Formula	Symmetry	System	Theory	Remark	Result
Zr$_{2}$Ga	I4/mcm	-	DFT-PBE	-	electronic DOS in a window of about ±0.4 eV centered on the Fermi energy 0.999 states/eV per atom
Co2IrPtNi4Si8	Pm	-	DFT-r2SCAN	-	electronic DOS in a window of about ±0.4 eV centered on the Fermi energy 0.289 states/eV per atom
Nb6AlIn	Pm-3	neutral Al vacancy, 32-atom cell	DFT-PBE	-	electronic DOS in a window of about ±0.4 eV centered on the Fermi energy 1.250 states/eV per atom
Ag$_{3}$AsS$_{4}$	P$\bar{4}$3m	-	DFT (LDA)	doubtful	electronic DOS in a window of about ±0.4 eV centered on the Fermi energy 0.178 states/eV per atom
NbSi$_{3}$C$_{4}$	P3m1	Ta substitutional on Nb, 1 in 4	DFT (LDA)	-	electronic DOS in a window of about ±0.4 eV centered on the Fermi energy 0.252 states/eV per atom
Sr2HfRuO6	I4/m	Cl substituting for O (6-fold site), 16.7% Cl	DFT-PBEsol	doubtful	electronic DOS in a window of about ±0.4 eV centered on the Fermi energy 0.283 states/eV per atom; spin polarization near the Fermi level -50.72 %
GeSi$_{4}$C	P3m1	-	RPBE	-	electronic DOS in a window of about ±0.4 eV centered on the Fermi energy 0.099 states/eV per atom
LuTe$_{2}$	P4/nmm	neutral native Lu interstitial, 24-atom cell	DFT-r2SCAN	-	electronic DOS in a window of about ±0.4 eV centered on the Fermi energy 0.301 states/eV per atom
CoNi$_{2}$Si$_{6}$	P$\bar{3}$m1	-	LAK	-	electronic DOS in a window of about ±0.4 eV centered on the Fermi energy 0.165 states/eV per atom
Mn$_{2}$Fe$_{3}$Ni$_{7}$	Fmmm	Ag substitutional on Ni (next to 4 Fe, 4 Mn and 4 Ni), 14.3% Ag	DFT-PBEsol	-	electronic DOS in a window of about ±0.4 eV centered on the Fermi energy 0.964 states/eV per atom; spin polarization near the Fermi level -26.76 %; cell spin magnetic moment 18.24 Bohr magnetons; highest spin moment of any atom 3.013 Bohr magnetons
NbSSe	-	Bi substitutional on Se in a sheet, 1 in 12	DFT-PBEsol	doubtful: the average over energy may be far from the value at the Fermi level itself, and can even change the other way	electronic DOS in a window of about ±0.4 eV centered on the Fermi energy 0.643 states/eV per atom
ScRu2	P63/mmc	-	DFT-PBEsol	-	electronic DOS in a window of about ±0.4 eV centered on the Fermi energy 1.019 states/eV per atom